Ti3MoWRh in I4/mmm / WC / density of states within about 0.4 eV of the Fermi level 1.010 states/eV per atom
KRbCo4Se4 in Cmmm / DFT-LDA / density of states within about 0.4 eV of the Fermi level 0.941 states/eV per atom / spin polarisation near the Fermi level 18.47 % / largest spin moment on one atom 0.681 μB
orthorhombic TiZrHf₂Si₈ in C222, Al_Si defect (next to 2 Hf, 5 Si, 2 Ti and 1 Zr), Al doping level: 12.5% / r²SCAN / density of states within about 0.4 eV of the Fermi level 0.394 states/eV per atom
Hf8Al2C3N3 in P-3m1 / HSE / density of states within about 0.4 eV of the Fermi level 0.198 states/eV per atom
monoclinic RhRu₅Ta₆ in C2/m / MS1 / density of states within about 0.4 eV of the Fermi level 0.609 states/eV per atom
trigonal Cu₂RhSc₃ in P3̄m1 / vdW-DF3-opt2 / density of states within about 0.4 eV of the Fermi level 0.719 states/eV per atom
NbRhAu in I4mm, neutral Rh-on-Au antisite, 27-atom cell / GGA-PBEsol / density of states within about 0.4 eV of the Fermi level 0.609 states/eV per atom
MoV3Se8 in Pm, neutral V vacancy (site 1 of 3), 24-atom cell / rVV10 / density of states within about 0.4 eV of the Fermi level 0.582 states/eV per atom / spin polarisation near the Fermi level 2.23 % / net spin moment of the cell 0.895 μB / largest spin moment on one atom 0.429 μB
orthorhombic GaZnPdIr₂FeTi₂ in I2₁2₁2₁ / v2-sregTM / density of states within about 0.4 eV of the Fermi level 0.341 states/eV per atom / spin polarisation near the Fermi level 13.86 % / largest spin moment on one atom 0.702 μB
La2Ir3Ga in R-3m, neutral Ga vacancy, 24-atom cell / r²SCAN / density of states within about 0.4 eV of the Fermi level 0.531 states/eV per atom
CaLaPdAg in Pm / r²SCAN / density of states within about 0.4 eV of the Fermi level 0.671 states/eV per atom / shear modulus (Hill average) 18.89 GPa / Young's modulus (Hill average) 50.71 GPa / Poisson's ratio (Hill average) 0.342 / longitudinal speed of sound in a polycrystal 3.548 km/s / transverse speed of sound in a polycrystal 1.737 km/s
Mo3Rh in Pm-3n / AM05+SOC / density of states within about 0.4 eV of the Fermi level 1.182 states/eV per atom